- Hf2Zr2TiN5 (I4mm), +1.2% shear strain between [001] and [110]: PET-OMAD-S (machine-learned potential) total energy per atom referenced to zero strain 0.552 meV/atom, shear stress σs 1.305 GPa
- PtCuAl2 (P2/m), -1.5% (001) biaxial strain: PW91 average DOS within approximately ±0.2 eV of the Fermi level 0.331 states/eV per atom, mean carrier speed at the Fermi energy 7.221 10⁵ m/s
- Pb2Se2VO8Cl (P2_1), under 4 GPa pressure: PBEsol conduction-band effective mass 2.02 m0
- rock-salt PbSe (Fm-3m): GW (G₀W₀@PBE) calculated band-gap energy 0.71 eV; vs lab value: band gap 0.27 eV (halite)
- HfMoN2 (P-6m2), -4.5% (0001) biaxial strain: PBE atomic volume 12.0 Å³ per atom
- Al3As2Sb (P3m1), +0.5% biaxial strain in the (10-10) plane: PET-OMat-S (machine-learned potential) atomic volume 25.9 Å³ per atom
- BaCaNb2O6 (Imm2): PBEsol calculated band-gap energy 0.00 eV
- IrNi3Si4 (Cc): PET-OMat-S (machine-learned potential) (remark: without LO-TO splitting) highest-frequency Γ mode without LO–TO splitting 448 cm^-1